Simulation summary

Formula  Symmetry  Case  Method  Remark  Result
rutile GeO2  P42/mnm  Ge monovacancy (V_Ge), charge -3, spin 1/2, about C1 symmetry, nucleus: O with 2 Ge at 1.77 Å, 2.78 Å from the atom with the most spin  HSE06  -  ¹⁷O HFC principal value Aii (lowest in magnitude) -3.23 MHz; intermediate-magnitude principal value of the ¹⁷O hyperfine tensor -3.33 MHz; ¹⁷O A-tensor eigenvalue of largest magnitude -12.0 MHz; core-polarisation term of the isotropic ¹⁷O HFCC 2.11 MHz
gas-phase reaction Sb(NEtMe)3 → SbH(NEtMe)2 + MeN=CHMe  -  -  transition-state theory on ωB97M(2)//PBE0-D3(BJ)  not checked against measurements  lg(k∞/s⁻¹) at T = 200 °C -14.3; lg(k∞/s⁻¹) at T = 300 °C -9.4; lg(k∞/s⁻¹) at T = 400 °C -6.0
reaction CO* → C* + O* on Mo/N-terminated β-Mo2N(001)  -  -  optB88-vdW//rev-vdW-DF2  the same calculation in rev-vdW-DF2 missed its lab check  ETS − EIS, with the adsorbed reactant as initial state 1.05 eV; transition-state energy relative to the gas-phase reactant -0.88 eV
gas-phase dissociative electron attachment e⁻ + SiH3Me → SiH2Me⁻ + H  -  -  PBE0-D3(BJ)//ωB97X-D3(BJ)  not checked against measurements  thermochemical threshold at 0 K 2.72 eV